Calculated properties

Cd₂Pb₂AsP₂Sb in C2, No. 5
functional: GGA-PBEsol
mean atomic volume: 29 A^3/atom

V₂Co₃Ni in Cmmm, No. 65
functional: MS-PBEl
mean atomic volume: 11 A^3/atom

Pb₂CdS₃ in Immm, No. 71
functional: GGA-PBEsol
remark: doubtful
me*: 0.19 m_0

RbHgScF₆ in P312, No. 149, +2.4% uniaxial strain along [11-20]
functional: r²SCAN
static dielectric constant ε0: 8

Ta₃Rh₅ in Amm2, No. 38
functional: r²SCAN
remark: doubtful: the average over energy may be far from the value at the Fermi level itself, and can even change the other way
density of states within about 0.2 eV of the Fermi energy: 0.773 states/eV per atom

BaYSe₂F in P4/mmm, No. 123, -3% biaxial strain in the (001) plane, other dimensions held
functional: LDA
theoretical bandgap: 1.3 eV

CdBe₄Te₅ in I4̄m2, No. 119
functional: PET-MAD-S 1.6 (machine-learned potential)
mean atomic volume: 25 A^3/atom

zinc blende MgTe, -0.8% biaxial strain in the (001) plane
functional: optB88-vdW
strain energy per atom: 1.304 meV per atom
average of the two in-plane principal stresses (tension taken as positive): -0.327 GPa

TiCo₃Al₂ in P4/mmm, No. 123
functional: r²SCAN
remark: doubtful
GH: 104.2 GPa
Young's modulus (Voigt–Reuss–Hill average): 261.6 GPa
second-order elastic constant C11: 277.4 GPa
second-order elastic constant C12: 133.3 GPa
second-order elastic constant C13: 122.7 GPa
second-order elastic constant C33: 288.0 GPa

LiNbO3-type MgTiO₃ in R3c, No. 161, +1% uniaxial strain along [11-20]
functional: r²SCAN
average strain perpendicular to the loading direction: -0.278 %

KNaZn₂P₂ in P4mm, No. 99
functional: GGA-PBEsol
remark: doubtful
average high-frequency dielectric constant: 8.916
n∞ (orientational average): 2.986

ScTiAg in P4/nmm, No. 129
functional: r²SCAN
mean atomic volume: 19 A^3/atom

HfSn2SSe5 in P3m1
functional: GGA-PBEsol
remark: doubtful: it includes the strain energy of another functional's geometry
formation enthalpy: -0.7 eV/atom

In₄Al₂NSb₅ in Pm, No. 6
functional: HSEsol
density of states within about 0.4 eV of the Fermi energy: 0.102 states/eV per atom

Ga₂InAsSb₂ in Imm2, No. 44, +4.5% uniaxial strain along [001], other dimensions held
functional: PET-MAD-S 1.6 (machine-learned potential)
remark: without LO-TO splitting
top zone-centre optical mode: 221 cm^-1

ScPtRhZn in I4̄m2, No. 119
functional: SCAN+rVV10
theoretical bandgap: 0.0 eV